First-principles data

cadmium mercury telluride Cd₆HgTe₇ (#160) / SG4 (remark: doubtful: it includes the strain energy of another functional's geometry) / formation energy -0.30 eV/atom
C₄H₅N₃O₂ (#1), at 8 GPa / r²SCAN+D3(BJ)-ATM / hole mass (harmonic mean over directions) 1.381 m_e
RuRh intermetallic (#164), +3% uniaxial strain along [11-20] / r2SCAN meta-GGA / lattice constant a 2.711 Å / lattice constant c 17.12 Å / density 12.21 g/cm³ / mean distance to the nearest neighbour 2.632 Å / shortest distance from Ru to its first shell of neighbours 2.612 Å / longest distance from Ru to its first shell of neighbours 2.789 Å
Cu₂Ag₂EuBaGe₄ (#21), +2% uniaxial strain along [001] / DFT (PBEsol) / lattice constant a 6.101 Å / lattice constant b 10.36 Å / lattice constant c 6.291 Å / density 7.709 g/cm³ / mean distance to the nearest neighbour 2.686 Å / shortest distance from Ge to its first shell of neighbours 2.485 Å
Fr2NaLiSe2 (P-4m2) / DFT (PBEsol) / hole mass (harmonic mean over directions) 0.966 m_e / shear modulus (Hill average) 10.76 GPa / Young's modulus (Hill average) 27.47 GPa / elastic constant C11 35.30 GPa / elastic constant C12 12.08 GPa
HfZrVS6 (Cm), spins alternating (110) planes / r²SCAN+D3(BJ) / largest spin moment on one atom 0.999 μB / energy relative to the ferromagnetic start 23.07 meV per V atom
calcium yttrium palladium arsenide CaYPd₂As₂ (#164) / r2SCAN meta-GGA / volume 20.8 Å³/atom
lanthanum iridium oxide La₂IrO₅ (#87), at 10 GPa / r2SCAN meta-GGA / change in volume -6.141 %